Al(111) at +3% biaxial strain / r²SCAN+rVV10 / work function Φ 4.0 eV
Co (cobalt) (Fm-3m), (132) surface plane, unreconstructed (111) vicinal / DFT (PBEsol) (remark: not checked against measurements) / work function Φ 4.5 eV; vs measured: Co (fcc, Fm-3m): work function = 5 eV
Ni (nickel) (Fm-3m), (111) surface plane, without surface reconstruction / RPBE on rescaled PBEsol geometries (remark: not checked against measurements) / work function Φ 4.8 eV; vs measured: work function = 5.2 eV ((111) face)
Rh (rhodium) (Fm-3m), (11 9 -1) surface, unreconstructed (110) vicinal / RPBE on rescaled PBEsol geometries (remark: not checked against measurements) / work function Φ 4.4 eV
TiN (titanium nitride) (Fm-3m), (243) surface plane, unreconstructed, vicinal to N-terminated (111), second-lowest-energy step-edge termination (PBEsol, midway chemical potentials), least-coordinated atom N with 2 neighbours, stoichiometric / LDA on rescaled PBEsol geometries (remark: not checked against measurements) / work function Φ 6.7 eV; vs measured: TiN (Fm-3m): work function = 3.74 eV
MoP (P-6m2), (10-10) surface, WC-type structure, 16.8 Å slab, cut between atomic planes 1.87 Å apart, with P outermost on one side and Mo on the other, reconstructed in a cell of 6.36 × 6.47 Å / r2SCAN meta-GGA (remark: r2SCAN probably overstates the clean faces' magnetism) / work function Φ (on the side cut with P outermost) 5.4 eV / work function Φ (on the side cut with Mo outermost) 4.9 eV